Within HSE06 hybrid DFT, Ir on W's site in free-standing monolayer 2H-WSe2 (remark: such values missed their lab check) is found to have a (0/−) charge transition level above the VBM of 1.43 eV, a (0/−) charge transition level below the CBM of 0.65 eV, a CTL (0/-1) w.r.t. vacuum of -4.05 eV, a (−/2−) charge transition level above the VBM of 2.43 eV, a (−/2−) charge transition level below the CBM of -0.36 eV and a CTL (-1/-2) w.r.t. vacuum of -3.04 eV.

one N atom replacing one O atom in a-InGaZnO<sub>4</sub> at a reduced density of 5.24 g/cm³ (at an O site originally bonded to Ga at 1.84 Å, Ga at 1.84 Å, Zn at 2.04 Å) was studied in r2SCAN meta-GGA (remark: a learned potential made the glass; not checked against measurements, and a related check on crystals missed; one site in one model), where its (+/−) charge transition level above the VBM equals 0.80 eV.

N on Si's site in free-standing monolayer WSi2N4 was studied in r2SCAN+rVV10 (remark: such values missed their lab check), where its (0/−) charge transition level above the VBM equals 0.71 eV, its (0/−) charge transition level below the CBM equals 1.53 eV and its CTL (0/-1) w.r.t. vacuum equals -4.51 eV.

Within r2SCAN with HSE06 band edges, a phosphorus interstitial defect (P<sub>i</sub>) in bixbyite Y<sub>2</sub>O<sub>3</sub> (remark: a lower state may be missing; an unsure finite-size correction; the host's gap may be too narrow) is found to have a (5+/3+) charge transition level above the VBM of 2.07 eV, a (5+/3+) charge transition level below the CBM of 3.58 eV, a (3+/+) charge transition level above the VBM of 3.23 eV and a (3+/+) charge transition level below the CBM of 2.42 eV.

Al on Zr's site next to N on O's site in HfZrO4 (Pc) (an ordered alloy, in its lowest form at each charge) was studied in HSE06 hybrid DFT (remark: not checked against measurements), where its (+/−) charge transition level above the VBM equals 2.43 eV, its pressure coefficient of the (+1/-1) transition level relative to the valence band maximum equals -7 meV/GPa and its pressure coefficient of the depth of the (+1/-1) charge transition level below the conduction band edge equals 18 meV/GPa.

Within HSE06 hybrid DFT, a fluorine interstitial defect complexed with a boron-for-silicon substitution (F<sub>i</sub>–B<sub>Si</sub>) in 4H-SiC (in its lowest form at each charge) (remark: the pair may not be bound; its two charges lie on unlike sites or axes; not checked against measurements) is found to have a (0/2−) charge transition level above the VBM of 2.20 eV, a pressure coefficient of the (0/-2) transition level relative to the valence band maximum of -2 meV/GPa and a pressure coefficient of the depth of the (0/-2) charge transition level below the conduction band edge of 5 meV/GPa.

Within r2SCAN+rVV10 on r2SCAN geometries, interstitially incorporated Ru in amorphous GeSe<sub>2</sub> (mean over cells' lowest sites) (remark: not checked against measurements; a learned potential made the glass; the guest binds to a flaw of the glass in some cells; charge or spin leaves the guest in some cells; inside a band) is found to have a (3+/2+) charge transition level above the VBM of -0.73 eV.

N-site C substitutional in a freestanding hexagonal BN sheet was studied in r2SCAN+rVV10 (remark: such values missed their lab check), where its (0/−) charge transition level above the VBM equals 2.56 eV and its CTL (0/-1) w.r.t. vacuum equals -3.49 eV.

A molybdenum-for-hafnium substitution (Mo<sub>Hf</sub>) in ferroelectric orthorhombic HfO<sub>2</sub> was studied in G0W0@r2SCAN + r2SCAN relaxation energies (remark: less sure for a partly filled d or f shell; a charge may not be stable; the host's gap may be too narrow; not converged with the cell's size; not checked against measurements), where its (3−/4−) charge transition level above the VBM equals 5.59 eV.

Within r2SCAN with HSE06 band edges, a ruthenium-for-titanium substitution (Ru<sub>Ti</sub>) in anatase (TiO<sub>2</sub>) (remark: less sure for a partly filled d or f shell; the host's gap is unsure) is found to have a (4+/3+) charge transition level above the VBM of 0.67 eV, a (4+/3+) charge transition level below the CBM of 2.96 eV, a (+/0) charge transition level above the VBM of 2.44 eV, a (+/0) charge transition level below the CBM of 1.19 eV, a (0/−) charge transition level above the VBM of 3.00 eV and a (0/−) charge transition level below the CBM of 0.63 eV.

Within HSE06 + a hydrogenic model with r2SCAN's band mass, interstitial Zn in bixbyite In2O3 (Ia-3) (remark: a lower state may be missing; the host's gap may be too narrow; this method missed its lab check) is found to have a (2+/+) charge transition level above the VBM of 2.51 eV, a (2+/+) charge transition level below the CBM of 0.10 eV, a (+/0) charge transition level above the VBM of 2.58 eV and a (+/0) charge transition level below the CBM of 0.03 eV.

Within HSE06 hybrid DFT, a tungsten-for-lithium substitution (W<sub>Li</sub>) in ferroelectric NbLiO<sub>3</sub> (remark: spin-orbit coupling matters here, and is left out; less sure for a partly filled d or f shell; a charge may not be stable; the host's gap is unsure) is found to have a (+/0) charge transition level above the VBM of 4.20 eV, a (+/0) charge transition level below the CBM of 1.03 eV, a (0/−) charge transition level above the VBM of 4.21 eV and a (0/−) charge transition level below the CBM of 1.02 eV.

Within G0W0@r2SCAN + r2SCAN+rVV10 relaxation energies, Rh on W's site in 2H-WS2 (P63/mmc) (remark: less sure for a partly filled d or f shell; a charge may not be stable; a lower state may be missing; not converged with the cell's size; not checked against measurements) is found to have a (−/2−) charge transition level above the VBM of 1.57 eV.

A tungsten-for-yttrium substitution (W<sub>Y</sub>) in monoclinic Al<sub>3</sub>YN<sub>4</sub> (Cm, monoclinic) (an ordered alloy) was studied in DD-RSH-CAM (remark: spin-orbit coupling matters here, and is left out; less sure for a partly filled d or f shell), where its (3+/2+) charge transition level above the VBM equals 2.02 eV, its (3+/2+) charge transition level below the CBM equals 2.25 eV, its (2+/+) charge transition level above the VBM equals 2.66 eV, its (2+/+) charge transition level below the CBM equals 1.61 eV, its (+/0) charge transition level above the VBM equals 3.43 eV and its (+/0) charge transition level below the CBM equals 0.84 eV.

Within dielectric-dependent range-separated hybrid r2SCAN, Ti substitutional at the Mo site of freestanding single-layer 2H-MoTe<sub>2</sub> (remark: such values missed their lab check) is found to have a (+/0) charge transition level above the VBM of 0.23 eV, a (+/0) charge transition level below the CBM of 1.67 eV, a CTL (+1/0) w.r.t. vacuum of -5.17 eV, a (0/−) charge transition level above the VBM of 0.84 eV, a (0/−) charge transition level below the CBM of 1.06 eV and a CTL (0/-1) w.r.t. vacuum of -4.55 eV.

Within HSE06 hybrid DFT, As on O's site in monoclinic ZrO2 (P21/c) (in its lowest form at each charge) (remark: not checked against measurements) is found to have a (+/−) charge transition level above the VBM of 3.60 eV, a pressure coefficient of the (+1/-1) transition level relative to the valence band maximum of -21 meV/GPa and a pressure coefficient of the depth of the (+1/-1) charge transition level below the conduction band edge of 17 meV/GPa.

Within DD-RSH-CAM, Bi substituting for Al in w-aluminum nitride (remark: spin-orbit coupling matters here, and is left out; a charge may not be stable) is found to have a (0/−) charge transition level above the VBM of 5.38 eV, a (0/−) charge transition level below the CBM of 1.02 eV, a (−/2−) charge transition level above the VBM of 5.54 eV, a (−/2−) charge transition level below the CBM of 0.86 eV, a (2−/3−) charge transition level above the VBM of 6.25 eV and a (2−/3−) charge transition level below the CBM of 0.15 eV.

Within DD-RSH-CAM, a fluorine-for-nitrogen substitution (F<sub>N</sub>) in orthorhombic Si<sub>2</sub>ON<sub>2</sub> (Cmc2<sub>1</sub>, orthorhombic) (remark: the host's gap may be too wide) is found to have a (2+/0) charge transition level above the VBM of 3.76 eV and a (2+/0) charge transition level below the CBM of 4.35 eV.

Within DD-r2SCAN, the aluminum vacancy (V<sub>Al</sub>) in B3 AlAs (in its lowest form at each charge) (remark: the same atoms are lower as another defect; the spin is unsure; not checked against measurements) is found to have a (+/0) charge transition level above the VBM of 0.18 eV, a pressure coefficient of the (+1/0) transition level relative to the valence band maximum of -59 meV/GPa and a pressure coefficient of the depth of the (+1/0) charge transition level below the conduction band edge of 41 meV/GPa.

the N_O defect in a-In-Ga-Zn-O with a cation ratio of In:Ga:Zn = 2:1:2 (at an O site originally bonded to Ga at 1.80 Å, Zn at 1.96 Å, In at 2.10 Å) was studied in HSE06 hybrid DFT (remark: a learned potential made the glass; not checked against measurements, and a related check on crystals missed; one site in one model), where its (+/−) charge transition level above the VBM equals 1.41 eV.

The zinc vacancy (V<sub>Zn</sub>) in wurtzite ZnO (in its lowest form at each charge) was studied in HSE06 hybrid DFT (remark: not checked against measurements), where its (−/2−) charge transition level above the VBM equals 1.14 eV, its pressure coefficient of the (-1/-2) transition level relative to the valence band maximum equals -4 meV/GPa and its pressure coefficient of the depth of the (-1/-2) charge transition level below the conduction band edge equals 21 meV/GPa.

An iridium-for-silicon substitution (Ir<sub>Si</sub>) in beta-Si<sub>3</sub>N<sub>4</sub> (P6<sub>3</sub>/m, hexagonal) (net spin 0 μB at charge -3 and 1 μB at charge -4) was studied in r2SCAN meta-GGA (remark: an unsure charge correction; this method missed its lab check), where its (3−/4−) charge transition level above the VBM equals 3.69 eV and its (3−/4−) charge transition level below the CBM equals 1.30 eV.

Within G0W0@r2SCAN + r2SCAN relaxation energies, a tantalum interstitial defect (Ta<sub>i</sub>) in α-AlF<sub>3</sub> (remark: a lower state may be missing; spin-orbit coupling matters here, and is left out; less sure for a partly filled d or f shell; an unsure finite-size correction; the host's gap may be too narrow; not converged with the cell's size; not checked against measurements) is found to have a (5+/4+) charge transition level above the VBM of 4.04 eV.

a vacancy on the Sn site of free-standing puckered single-layer SnSe was studied in r2SCAN+rVV10 (remark: a shallow level, mostly set by the cell's size; depends on the cell's size; one charge is never the lowest in HSE06 (negative U); such values missed their lab check), where its (−/2−) charge transition level above the VBM equals 0.57 eV, its (−/2−) charge transition level below the CBM equals 0.81 eV and its CTL (-1/-2) w.r.t. vacuum equals -4.08 eV.